DFT results

Formula; System; Functional; Remark; ν_imag of S, frozen host, lowest of three modes [cm⁻¹]; Partial-Hessian vibrational frequency (only the S atom displaced, middle of three modes) [cm⁻¹]; Vibration frequency of the stiffest of the three sulfur modes in a static host [cm⁻¹]
excess sulfur atom in a-TiSi; in one cell, at the highest saddle of the easiest endless path, with nearby atoms Ti 2.16, Si 2.33, Ti 2.42, Si 2.43, Ti 2.45 Å away; r²SCAN; a learned potential made the glass; 37; 275; 419